Computed values

- ClF3 on clean NiSi(010) (Pnma setting, b the shortest axis), coverage 0.89 per nm², reacted: split into Cl (on Si) and 3 × F (on Si), 3 Cl-F bonds opened: r2SCAN+rVV10 (remark: the thin slab distorts; the surface is metastable, as it has a lower form) net Bader charge on the adsorbate's original atoms -3.37 e, work function change on adsorption 0.66 eV
- O3 adsorbed on bare Ti(0001), coverage 0.84 per nm², reacted: split into 3 × O (on Ti), 2 O-O bonds opened: r2SCAN+rVV10 (remark: the slab's magnetism is unchecked; the slab's magnetism is probably much exaggerated; some Bader basins are ill defined) net Bader charge on the adsorbate's original atoms -3.81 e
- SF6/c-TaN(100), clean surface, distorted, coverage 0.65 per nm², reacted: split into SF2 (on Ta) and 4 × F (on Ta), 4 S-F bonds opened: r2SCAN+rVV10 (remark: the thin slab distorts; the surface is metastable, as it has a lower form) net Bader charge on the adsorbate's original atoms -2.78 e, work function change on adsorption 0.98 eV
- adsorbed SiI4 on bare Cu(111), coverage 1.14 per nm², reacted: split into SiI (on Cu) and 3 × I (on Cu), 3 I-Si bonds opened: r2SCAN+rVV10 net Bader charge on the adsorbate's original atoms -0.68 e, work function change on adsorption -0.22 eV
- adsorbed ClF3 on bare Mo(110), coverage 0.89 per nm², reacted: split into Cl (on Mo) and 3 × F (on Mo), 3 Cl-F bonds opened: r2SCAN+rVV10 net Bader charge on the adsorbate's original atoms -2.89 e, work function change on adsorption -0.06 eV
- ZnEt2 adsorbed on bare Rh(111), coverage 1.01 per nm², reacted: split into ZnC2H5 (on Rh) and C2H5 (on Rh), 1 Zn-C bond opened: r2SCAN+rVV10 net Bader charge on the adsorbate's original atoms 0.14 e, work function change on adsorption -0.61 eV
- InCl3 adsorbed on bare Ru(0001), coverage 0.99 per nm², reacted: split into InCl (on Ru) and 2 × Cl (on Ru), 2 In-Cl bonds opened: r2SCAN+rVV10 net Bader charge on the adsorbate's original atoms -0.71 e, work function change on adsorption 0.37 eV
- Br2 on clean C54-TiSi2(001), coverage 0.64 per nm², reacted: split into 2 × Br (on Ti), 1 Br-Br bond opened: r2SCAN+rVV10 (remark: the thin slab distorts; the surface is metastable, as it has a lower form) net Bader charge on the adsorbate's original atoms -1.19 e, work function change on adsorption 0.63 eV